{"formula": "reaction Al(CH3CH(CH2)CH3)3* + Ti(N(CH3)2)2Cl2* → Al(CH3CH(CH2)CH3)3Cl* + Ti(N(CH3)2)2Cl* on Al-terminated Al3Ti(110)", "xc": "rev-vdW-DF2", "Ti-Cl distance in the transition state (breaking bond) [Å]": 2.96, "Al-Cl distance in the transition state (forming bond) [Å]": 3.17, "magnitude of the transition state's imaginary frequency (rigid slab) [cm-1]": 53, "net Bader charge on the adsorbate in the transition state [e]": -1.39, "zero-point correction to the forward barrier [eV]": -0.07}